Simulation summary

Sr-Ti-Ir compound SrTiIr (P4/nmm, no. 129), vanadium at the Ti position, site fraction 1/8 by r²SCAN -> average DOS within approximately ±0.4 eV of the Fermi level 0.882 states/eV per atom
NbMo2Se6 (Cm) by HSE06+D3(BJ) -> average DOS within approximately ±0.4 eV of the Fermi level 0.284 states/eV per atom
LaPd4Ge2 (lanthanum palladium germanide) (P4_2/mnm, no. 136), Sn(Ge) center, site fraction 1/8 by r2SCAN+SOC -> average DOS within approximately ±0.4 eV of the Fermi level 0.524 states/eV per atom
Cr-Mo-Ru compound CrMoRu6 (P-6m2, no. 187) by MS0 -> average DOS within approximately ±0.4 eV of the Fermi level 0.979 states/eV per atom, formation energy referenced to the P63/mmc phases of CrRu3 and MoRu3 19.36 meV/atom
Pt5S5Se4Te (P3m1, no. 156), neutral Vac(Pt) center (site 5 of 5), 45 atoms per supercell by TM -> average DOS within approximately ±0.4 eV of the Fermi level 0.307 states/eV per atom
Sr3Fe2O4Cl2 (I4/mmm), neutral H interstitial, 33-atom cell by r²SCAN -> average DOS within approximately ±0.4 eV of the Fermi level 0.159 states/eV per atom, near-EF spin polarization -45.04 %, total magnetization of the cell 21.01 μ_B, maximum site-projected spin moment 3.211 μ_B
LaAu2Ge2 (I4/mmm), Zn substituting for Au, 1 in 10 by r²SCAN -> average DOS within approximately ±0.4 eV of the Fermi level 0.260 states/eV per atom
Sn3Si4C3 (P1), B substituting for C (site 3 of 3), 1 in 9 by r²SCAN -> average DOS within approximately ±0.4 eV of the Fermi level 0.115 states/eV per atom